According to r²SCAN+SOC, rhombohedral ZrTiV₃Ir [R3m] has a theoretical energy gap of 0.00 eV.
According to r²SCAN, CoCu3Al4 [P4/mmm] has an electronic DOS in a window of about ±0.2 eV centered on the Fermi energy of 0.200 states/eV per atom, a spin polarization near the Fermi level of 15.19 % and a maximum atom-resolved spin moment of 0.849 μ_B.
At the r²SCAN+rVV10 level, the (110) surface plane of tetragonal Zr₂CrZn [P4/mmm] (film 6.9 angstroms in thickness) shows a magnetization M of 0.48 Bohr magnetons per atom.
At the rigid-ion Morse (force field) level, orthorhombic Gd₂ZrO₅ [Cmcm] shows a volume of 16.3 Å^3/atom.
According to HSE06, Cr2Se2ClI [Pmm2] (remark: doubtful: it includes the strain energy of another functional's geometry) has an E_form of -0.95 eV/atom.
According to HSE06, rhombohedral Al₄ZrTi₂O₁₂ [R3̄] has a ρ_calc of 4.384 g/cm3, an average nearest-neighbor distance of 1.869 Å, a unit-cell parameter a of 4.869 Å, a cell length c of 26.95 Å, an average nearest-neighbor distance around Ti (CN = 6) of 1.967 Å and an average nearest-neighbor distance around Zr (CN = 6) of 2.107 Å.
At the BEEF-vdW level, monoclinic YSc₃Pt₄Ag₄ [Cm] shows an electronic DOS in a window of about ±0.4 eV centered on the Fermi energy of 0.519 states/eV per atom.
According to GGA-PBEsol, thortveitite (scandium disilicate) [C2/m] has a theoretical width of the largest electronic gap close to EF of 4.427 eV and a theoretical E_gap (HOMO-LUMO) of 4.427 eV.
According to LDA, the (11-20) surface of BeHgS2 [R3m] (9.3 Å film) (remark: doubtful: it includes the strain energy of another functional's geometry) has a surface formation energy of 0.41 J/m².
According to N12, Fe substituting for Cr in CrMnPd6 [P4/mmm] (1 in 4) has an electronic DOS in a window of about ±0.4 eV centered on the Fermi energy of 1.151 states/eV per atom, a spin polarization near the Fermi level of 23.10 %, a cell spin magnetic moment of 30.37 μ_B and a maximum atom-resolved spin moment of 3.815 μ_B.
According to PET-MAD-S 1.6 (machine-learned potential), Ta3As [I-4] has a lowest zone-centre optic mode frequency (negative when imaginary) of 32.84 cm^-1.
According to HISS, the (101̄1) surface plane of rhombohedral La₄ZnAl₂ [R3̄m] (film 8.9 angstroms in thickness) has an electronic DOS in a window of about ±0.2 eV centered on the Fermi energy of 0.651 states/eV per atom.
According to rVV10, a sheet of triclinic MnS₅F [P1] (2 monolayers) has an average nearest-neighbor distance of 2.051 Å, a thickness between the outermost atoms of 12.27 Å and a mean interlayer d-spacing of 7.351 Å.
According to rMS-RPBEl, orthorhombic Zr₂Fe₈Si₃Ge [Amm2] has an electronic DOS in a window of about ±0.4 eV centered on the Fermi energy of 0.704 states/eV per atom, a spin polarization near the Fermi level of -7.84 % and a maximum atom-resolved spin moment of 1.245 μ_B.
At the HISS level, the (101) surface plane of tetragonal BaSr₂Fe₂O₆ [I4/mmm] (film 7.6 angstroms in thickness) (remark: not the ground state; doubtful: this k-mesh is coarse for a metal) shows an EA of 2.43 eV.
At the LDA level, tetragonal NaAlSe₂ [I4̄2d] shows a me* of 0.21 m_0.
At the EAM (force field) level, orthorhombic Ni₃Al₂ [Fdd2] shows a Hill shear modulus of 54.19 GPa, a Young's modulus (Voigt–Reuss–Hill average) of 147.0 GPa, a Poisson's ratio (Hill) of 0.356, a polycrystalline longitudinal elastic wave velocity vl of 6.024 km/s, a transverse sound velocity vt of the polycrystalline aggregate of 2.847 km/s and an elastic Debye temperature θD of 423.5 K.
According to GGA-PBEsol, monoclinic Mg₂CdHgSe₄ [Cm] has a me* of 0.07 m_0.
At the r²SCAN level, the (110) surface of Ti3VCo4 [P4/mmm] (8.3 Å film) (remark: doubtful) shows an electronic DOS in a window of about ±0.2 eV centered on the Fermi energy of 0.619 states/eV per atom, a spin polarization near the Fermi level of 18.20 % and a maximum atom-resolved spin moment of 1.718 μ_B.
According to PBEsol+DMFT, tetragonal RuRhPt₂Al₄ [P4mm] has a largest screened d-shell local moment in the paramagnetic phase of 0.059 μ_B, a maximum equal-time d-shell moment of 1.352 μ_B and a quasiparticle mass enhancement of 1.056.
According to HISS, Zr2NbTe6 [C2/m] has an electronic DOS in a window of about ±0.2 eV centered on the Fermi energy of 0.371 states/eV per atom.
At the r²SCAN+D3(BJ) level, N-site P (site 4 of 4) in monoclinic ZnAl₄GeN₆ [Cm] (1-in-18 replacement) shows a theoretical width of the largest electronic gap close to EF of 2.750 eV and a theoretical E_gap (HOMO-LUMO) of 2.750 eV.
At the GGA-PBEsol level, tetragonal Sr₂Ca₂SbBiO [I4mm] shows a volume of 27.4 Å^3/atom.
According to SevenNet-0 (machine-learned potential), a neutral Si self-interstitial in orthorhombic CaLaAgSi₃ [Fmmm] (vs. pure elements, 24 atoms/cell) has a defect formation enthalpy ΔHf of 1.35 eV.